Calculated properties

TiV6Mo5 (Cmmm) | r2SCAN meta-GGA | plasma frequency: 5.48 eV | rms Fermi velocity: 4.38 ×10⁵ m/s | resistivity times mean free path: 8.00 ×10⁻¹⁶ Ω m² | lowest plasma frequency: 4.81 eV | highest plasma frequency: 6.25 eV | resistivity times mean free path along best axis: 6.23 ×10⁻¹⁶ Ω m²
Ti2MoAl2 (C2/m) | r2SCAN meta-GGA | plasma frequency: 3.26 eV | rms Fermi velocity: 3.11 ×10⁵ m/s | resistivity times mean free path: 15.7 ×10⁻¹⁶ Ω m² | lowest plasma frequency: 2.90 eV | highest plasma frequency: 3.72 eV | resistivity times mean free path along best axis: 12.1 ×10⁻¹⁶ Ω m²